compound; space group; case; theory; average lattice thermal conductivity at room temperature (r2SCAN+rVV10) [W/m-K]; minimum principal component of κph(300 K) from the BTE at the r²SCAN level [W/m-K]; lattice thermal conductivity anisotropy ratio κ_max/κ_min at room temperature (BTE, r2SCAN); mean relative spectral width of the phonon modes at room temperature from Boltzmann transport theory at the r²SCAN level [%]; off-diagonal share of the lattice thermal conductivity at room temperature from r2SCAN Boltzmann transport [%]
Cd2AsI; I-42d; temperature: 300; Boltzmann equation in r2SCAN+rVV10; 0.69; 0.67; 1.08; 6.10; 17.21
InGa2Se4; Cc; temperature: 300; Boltzmann equation in r2SCAN+rVV10; 0.47; 0.35; 1.55; 5.21; 32.40
Ba8AgP5; I-4; temperature: 300; Boltzmann equation in r2SCAN+rVV10; 1.12; 1.10; 1.05; 3.30; 15.00
BeInAsTe; R3m; temperature: 300; Boltzmann equation in r2SCAN+rVV10; 13.5; 8.51; 1.87; 0.87; 1.19
In4AsP3; P-43m; temperature: 300; Boltzmann equation in r2SCAN+rVV10; 41.2; 41.24; 1.00; 0.60; 0.00
Be5Te4Se; I-4m2; temperature: 300; Boltzmann equation in r2SCAN+rVV10; 41.3; 27.42; 1.76; 0.30; 0.32
ZnAlAsSe; P3m1; temperature: 300; Boltzmann equation in r2SCAN+rVV10; 15.8; 9.98; 1.88; 0.69; 0.86
NaTmZnS3; R3m; temperature: 300; Boltzmann equation in r2SCAN+rVV10; 4.7; 2.05; 2.91; 1.91; 1.80
CuBe2GaTe4; I-4; temperature: 300; Boltzmann equation in r2SCAN+rVV10; 19.0; 17.83; 1.10; 0.67; 0.27
2H-WSeS; -; temperature: 300; Boltzmann equation in r2SCAN+rVV10; 59.5; 3.24; 27.01; 0.17; 0.02
Mg2SeS; R-3m; temperature: 300; Boltzmann equation in r2SCAN+rVV10; 6; 5.93; 1.01; 1.99; 3.33
Cs4BeBi2; R-3m; temperature: 300; Boltzmann equation in r2SCAN+rVV10; 0.48; 0.48; 1.00; 4.00; 13.03